r2SCAN run on tetragonal Si2CGe (P-4m2), (001) in-plane biaxial strain of -2% finished: volume = 14.7 Å³ per atom
rev-vdW-DF2 run on BiGaSe2Te (Cm) finished: formation energy = -0.34 eV per atom
PBEsol run on Au2In (P63/mmc) finished: density of states within about 0.2 eV of the Fermi level = 0.243 states/eV per atom
PBEsol run on monoclinic ordered Co2Hf0.5Zr0.5Si2 (C2/m), ε_[100] = +2%, uniaxial finished: lattice constant a = 10.45 Å, lattice constant b = 3.677 Å, lattice constant c = 7.379 Å, density = 7.785 g/cm³, mean distance to the nearest neighbour = 2.343 Å, shortest distance from Co to its first shell of neighbours = 2.214 Å